Q: What does HSE give for interstitial Hf in monoclinic HfO2 (space group P21/c) (net spin 0 μB at charge +4 and 1 μB at charge +3) (remark: an unsure charge correction; the host also self-traps holes; such energies were too low in their lab check)?
A: The vertical emission energy for recombination of a valence band hole with the defect in charge state +3 is 2.42 eV and the Franck-Condon photoionization energy for hole release from charge +4 is 4.10 eV.

Q: What does r²SCAN give for polar orthorhombic (Pca21) Hf0.5Zr0.5O2 with Y on 12.5% of the cation sites, Ti on 6.25% of the cation sites and compensating vacancies on 3.12% of the O sites (stress-free, one quasi-random Hf13Zr13Y4Ti2O62 cell, lowest unconstrained path found for polarization reversal in 32 formula units) (remark: not checked against measurements)?
A: The ferroelectric switching barrier is 54.3 meV per formula unit.

Task: estimate the HSE06-D3(BJ)//r2SCAN+rVV10 result for the etch step (*Si)2(*SiBr)SiBr + HF(g) → (*Si)2(*SiBr)SiF + HBr(g) (HF replacing Br) on Si(100)-(2×1), with one Br on each dimer atom (1.18 nm² cell) (remark: r2SCAN+rVV10 missed its lab check on barriers).
Answer: energy barrier from the adsorbed reactants to the transition state 1.26 eV, transition-state energy relative to the separated reactants 1.14 eV, transition-state energy relative to the adsorbed products 1.31 eV and overall reaction barrier, taken as the greatest climb from any state to a later one on the energy profile including desorption 1.26 eV

Q: What does PW6B95-D3(BJ)//ωB97X-D3(BJ) give for the reactant complex of the gas-phase insertion Pt(CH3)2(cod) + SiF2 → Pt(SiF2CH3)(CH3)(cod) (singlet; cod: 1,5-cyclooctadiene) (remark: not checked against measurements)?
A: The ΔH_298 with respect to the isolated reactants is -59.3 kJ mol⁻¹.